DFT results

hybrid DFT (HSE06) predicts that orthorhombic HfZr3O8 [No. 21] has a calculated min. direct gap of 5.728 eV.